Simulation summary

Q: What does r2SCAN give for HgBiP (P3m1, #156)?
A: The width of the hyperbolic range of photon energy is 0.00 eV, the chroma C* is 2, the lightness L* is 85, the redness a* is -2, the yellowness b* is 0.0 and the least plasma energy over polarisations is 4.09 eV.

Q: What does r2SCAN+rVV10 give for In3Te2Se2 (C2/m, #12)?
A: The width of the hyperbolic range of photon energy is 0.03 eV, the chroma C* is 11, the lightness L* is 64, the redness a* is 3, the yellowness b* is -11 and the least plasma energy over polarisations is 2.53 eV.